compound, space group, system, theory, remark, result
anatase (titanium dioxide), -, boron-on-oxygen substitution (B_O), r2SCAN meta-GGA, -, "shortest B–O bond length, q = +5 1.36 Å; boron displacement from the lattice site in the +5 charge state 2.32 Å"
the gas-phase dissociation N2H2⁺ → NH⁺ + NH, -, parent molecule: diazene, ωB97M-V//ωB97X-D3(BJ), not checked against measurements; a ground state's spin is unsure, D(0 K) 9.16 eV
a-InGaZnO4 at a low density of 5.24 g/cm³, -, "O atom (bonded to 1 In and 3 Zn; to 1 In and 2 Zn without the defect; 3.68 Å from the defect) at interstitial H (charge +1; as a hydroxyl; nearest metals Zn at 2.6 Å, Zn at 2.6 Å, In at 2.8 Å, In at 2.9 Å and Ga at 3.2 Å)", HSE06 on r2SCAN geometries, such values missed their lab check; a learned potential made the glass, ¹⁷O quadrupole coupling C_Q (eQV_zz/h) 2.54 MHz
fcc Ag/fcc Ir (111) interface, -, "sequence from the lowest layer up, 12:13 near-coincidence of surface cells, strains within 1.3%, 16° rotation between one crystal's close-packed rows and the next's", LAK + Landauer transport, the same calculation in r2SCAN missed its lab check; an idealized interface, "specific resistance (resistance × area) 0.739 fΩ m²; average reflection probability R for electrons incident from the lower Ag side 27.3 %; electron reflection coefficient R (mean), top Ir side incidence 65.5 %; areal Landauer conductance 0.6277 ×10¹⁵ S/m²"
"isolated Au atom on suspended defect-free graphene, strained 6% biaxially in tension", -, -, HSE06+rVV10 on r2SCAN+rVV10 geometries, not checked against measurements, through-plane migration barrier across the sheet from the landing site 7.65 eV
amorphous Si3N4 with 4.3 NH2 and 4.3 NH per nm², -, "full inhibitor layer of 1,2-ethanedithiol (bound by ethanedithiol + NH2* → C2H5S2* + NH3), 1.16 nm² cell, 3.4 molecules per nm²", rev-vdW-DF2//r2SCAN+rVV10, r2SCAN+rVV10 missed its lab check on layers' densities and losses; one patch of a glass that a learned potential made; the slab has a lower form; this layer may not form, "mean reaction energy, ΔE_rxn, per molecule -0.32 eV; reaction energy for returning the most weakly bound molecule to the layer -0.32 eV"
"one Li atom on free-standing single-layer trigonal-prismatic (1H) MoS2 with one top-face S vacancy, at 4% biaxial tensile strain", -, "relaxed adsorption geometry, approach from above, periodic sheet of 80 atoms", HSE06+rVV10 on r2SCAN+rVV10 geometries, -, "absolute HOMO level on the vacuum scale, atom side -5.87 eV; LUMO energy relative to the vacuum level on the atom's side -4.71 eV"
the reaction SiHI2* → SiHI* + I* on Mo/Si-terminated tetragonal MoSi2(110), -, -, r2SCAN+rVV10//rev-vdW-DF2, the same calculation in rev-vdW-DF2 missed its lab check, "forward barrier E_a,fwd, referenced to the adsorbed reactant 0.25 eV"
monoclinic (P21/c) Hf0.5Zr0.5O2 with Ce on 6.25% of the cation sites, -, "stress-free, one quasi-random Hf15Zr15Ce2O64 cell", r2SCAN+rVV10, -, "tr(ε^S)/3 (static, relative) 19.4; lowest principal low-frequency permittivity at constant strain, electronic plus ionic 16.1; intermediate principal static κ at fixed strain 20.2; largest principal static ε_r at constant strain 21.9"
unmodified TiN (100) surface, -, "ordered monolayer of the alkyne C14H26 (R-C≡CH → RCC* + ½ H2, R = dodecyl)", BEEF-vdW on rev-vdW-DF2 geometries, "not checked against measurements; a small difference, which magnifies errors", ΔE_rxn per additional molecule for a coverage change from 3.20 to 3.74 nm⁻² (exothermic if negative) -2.2 eV; ΔE_rxn per additional molecule for a coverage change from 3.74 to 4.48 nm⁻² (exothermic if negative) -1.1 eV
the aqueous cleavage of the Si-N bond of Si(NH2)2(OH)-N(SiH3)2 (a cluster model of silicon nitride) by H3PO4, -, "3 further explicit waters, etchant at 1 mol/L, associative path", ωB97M-V/SMD//B3LYP-D4, this method missed its lab check, free energy of the product complex with respect to the isolated reactants at 25 °C -24.5 kJ/mol
wurtzite Al0.67Sc0.33N alloyed with B at 16.7% of the cation sites, -, "(0001) epitaxial film, -1% biaxial strain, alloy modeled by one Al24Sc16B8N48 SQS", DFT-LDA, not checked against measurements, piezoelectrically stiffened longitudinal sound velocity along the c axis 8.49 km/s
rutile magnesium fluoride, -, "silicon-on-magnesium substitution (Si_Mg), dopant-favourable growth limit, (Δμ_Si, Δμ_Mg) = (0, -2.82) eV with respect to the elements", r2SCAN with HSE06 band edges, an unsure finite-size correction; not checked against measurements, energy of formation for net charge +2 with the electron chemical potential at the VBM -9.19 eV; formation energy with the Fermi level at midgap 0.28 eV
reaction Ti(N(CH3)2)3(Cp)* → Ti(N(CH3)2)2(Cp)* + N(CH3)2* on Al-terminated Al3Ti(110), -, -, optB88-vdW//rev-vdW-DF2, the same calculation in rev-vdW-DF2 missed its lab check, "forward barrier E_a,fwd, referenced to the adsorbed reactant 0.54 eV; E_a,app (from the gas-phase reactant) -0.70 eV"
yttrium cobalt silicide YCo2Si2, No. 139, -, r2SCAN + Boltzmann transport, this method missed its lab check, "ρ_a(295 K), phonon-limited 16.3 μΩ·cm; phonon-limited electrical resistivity along c at 295 K 7.89 μΩ·cm; direction-averaged phonon-limited resistivity at 295 K 12.0 μΩ·cm"
Al(CH3)3 + TaCl5 → Al(CH3)3Cl + TaCl4 reaction with all species adsorbed on Al-terminated Al3Ta(110), -, -, harmonic transition-state theory on RPBE//rev-vdW-DF2, further bonds break past the saddle, "log10 of the forward rate constant in s⁻¹ at 200 °C, per site at unit coverages 3.2; log10 of the forward rate constant in s⁻¹ at 300 °C, per site at unit coverages 4.7; log10 of the forward rate constant in s⁻¹ at 400 °C, per site at unit coverages 5.7"